Calculated properties

r2SCAN run on LaYPt₄Ge₄ (P4mm) finished: R at λ = 450 nm = 40 %, R at λ = 550 nm = 42 %, R at λ = 633 nm = 55 %, R at λ = 650 nm = 55 %